Simulation summary

According to r²SCAN+rVV10, melt-quenched amorphous Ge14.29Sb28.57Te57.14 (remark: a learned potential made the glass) has a vibrational specific heat (harmonic, T = 500 K) of 0.209 J g⁻¹ K⁻¹ and a vibrational specific heat (harmonic, T = 600 K) of 0.210 J g⁻¹ K⁻¹.
At the r²SCAN+rVV10 level, melt-quenched amorphous Si43N29H28 (2.331 g/cc) (remark: a learned potential made the glass) shows a pressure in the simulation cell of 2.1 GPa.
At the r2SCAN level, melt-quenched amorphous 43.7HfO2-41.4ZrO2-14.9Ta2O5 (mol%) (remark: a learned potential made the glass) shows a static dielectric constant ε_0 of 21.614.
At the r²SCAN+rVV10 level, melt-quenched amorphous Hf0.83Al0.17O1.775N0.093 (remark: a learned potential made the glass) shows a 300 K min. thermal conductivity (Cahill-Pohl) of 0.98 W/mK, a high-temperature amorphous limit of thermal conductivity (Cahill–Pohl) of 1.1 W/mK, a longitudinal sound velocity of 5.11 km s⁻¹ and a transverse sound velocity of 2.66 km s⁻¹.
At the r²SCAN+rVV10 level, melt-quenched amorphous 73.4SiO2-10.7Al2O3-7.7P2O5-8.3MgO (mol%) (remark: a learned potential made the glass) shows a material density of 2.34 g cm⁻³.
According to r2SCAN, melt-quenched amorphous 69ZnO-12.9In2O3-14SnO2-4.1Ga2O3 (mol%) (remark: a learned potential made the glass) has a static dielectric constant ε_0 of 13.425.
According to r2SCAN, amorphous Si64N21H8O7 at 2.140 g/cm³ (remark: a learned potential made the glass) has a static dielectric constant ε_0 of 12.683.
At the r²SCAN with HSE06's shift level, melt-quenched amorphous 78Al2O3-22Y2O3 (mol%) (remark: a learned potential made the glass) shows a calculated optical band gap E_g from the Tauc plot of 5.668 eV and a refractive index at 633 nm of 1.729.
According to r²SCAN with HSE06's shift, amorphous Sb31Ge8Te31Se30 (remark: a learned potential made the glass; this method failed a lab check: Tauc gap, between like materials) has a calculated optical band gap E_g from the Tauc plot of 0.950 eV.
At the r²SCAN+rVV10 level, melt-quenched amorphous 54.9Al2O3-22.1Y2O3-23SrO (mol%) (remark: a learned potential made the glass; this method failed its lab check; its conductivities tend to be low) shows a κ_AF at 600 K of 1.11 W/mK.
According to r²SCAN+rVV10, amorphous Hf84Nb16 oxide (remark: a learned potential made the glass) has a material density of 8.62 g cm⁻³.
According to r²SCAN+rVV10, melt-quenched amorphous As25Te57Se18 (remark: a learned potential made the glass) has a material density of 5.30 g cm⁻³.
At the r²SCAN+rVV10 level, melt-quenched amorphous 26.1Al2O3-39.2SiO2-30.1MgO-4.6P2O5 (mol%) (remark: a learned potential made the glass) shows a material density of 2.85 g cm⁻³.
According to r²SCAN+rVV10, melt-quenched amorphous 70In2O3-30Ga2O3 (mol%) (remark: a learned potential made the glass) has a clamped-ion relative permittivity of 4.22 and a static dielectric constant ε_0 of 14.5.
According to r²SCAN+rVV10, amorphous Ge30Se50Te20 (remark: a learned potential made the glass) has a material density of 4.54 g cm⁻³.
According to r²SCAN with HSE06's shift, melt-quenched amorphous 57.5Al2O3-42.5SiO2 (mol%) (remark: a learned potential made the glass) has a calculated optical band gap E_g from the Tauc plot of 5.889 eV and a refractive index at 633 nm of 1.625.
According to r²SCAN+rVV10, melt-quenched amorphous 36.1Al2O3-63.9ZrO2 (mol%) (remark: a learned potential made the glass; this method failed its lab check; its conductivities tend to be low) has a κ_AF at 600 K of 1.41 W/mK.
According to r²SCAN+rVV10, melt-quenched amorphous 69.3ZrO2-23.5Al2O3-7.2Ta2O5 (mol%) (remark: a learned potential made the glass; this method failed its lab check; its conductivities tend to be low) has an Allen-Feldman thermal conductivity at 300 K of 0.999 W/mK and a thermal diffusivity coefficient at 300 K of 0.405 mm²/s.
At the r²SCAN+rVV10 level, amorphous Si51Li34Ge15 oxide (remark: a learned potential made the glass; this method failed its lab check; its conductivities tend to be low) shows a κ_AF at 600 K of 1.06 W/mK.
According to r²SCAN+rVV10, amorphous Ge45As17Se38 (remark: a learned potential made the glass) has a material density of 4.80 g cm⁻³.
According to HSE06, C on O's site in amorphous ZrSiO4 (remark: this method missed its lab check; a learned potential made the glass) has a std. dev. over sites, vertical level vs. VBM, -2 → -1 of 0.75 eV.
According to r2SCAN, a-Cu58.6Zr41.4 (remark: a learned potential made the glass; not converged) has a thermoelectric power (TEP) at 300 K of 3.2 μV/K.
At the r²SCAN+rVV10 level, melt-quenched amorphous 68In2O3-32Ga2O3 (mol%) (remark: a learned potential made the glass; this method failed its lab check; its conductivities tend to be low) shows a κ_AF at 600 K of 0.856 W/mK.
According to r2SCAN, a-Fe86Hf8C6 (remark: a learned potential made the glass) has a vibrational specific heat (harmonic, T = 100 K) of 0.213 J g⁻¹ K⁻¹, a vibrational specific heat (harmonic, T = 150 K) of 0.286 J g⁻¹ K⁻¹, a vibrational specific heat (harmonic, T = 200 K) of 0.325 J g⁻¹ K⁻¹, a vibrational specific heat (harmonic, T = 250 K) of 0.347 J g⁻¹ K⁻¹, a vibrational specific heat (harmonic, T = 300 K) of 0.360 J g⁻¹ K⁻¹ and a vibrational specific heat (harmonic, T = 400 K) of 0.375 J g⁻¹ K⁻¹.